{"compound": "monoclinic ZrO2", "space_group": "P21/c", "system": "point defect Sr(Zr), charge -1, spin 1/2, about C1 symmetry, nucleus: Zr with 7 O at 2.05 to 2.26 Å, 6.83 Å from the atom with the most spin", "method": "DD-PBE0 on HSE06 geometries", "remark": "this charge is never the stable one", "e²qQ/h (⁹¹Zr) [MHz]": -22.1, "net spin within the atom's Voronoi cell [electrons]": 0.000}
{"compound": "HfZrO4", "space_group": "Pc", "system": "Al on Zr's site next to F on O's site, polar orthorhombic phase, Hf and Zr in alternate (001) planes, charge -1, spin 1/2, on the O site with 1 Hf and 2 Zr at a mean 2.11 Å, about C1 symmetry, nucleus: Zr with 6 O at 2.08 to 2.44 Å and 1 F at 2.47 Å, with the most spin", "method": "DD-PBE0 on HSE06 geometries", "remark": "not checked against measurements", "e²qQ/h (⁹¹Zr) [MHz]": -29.0}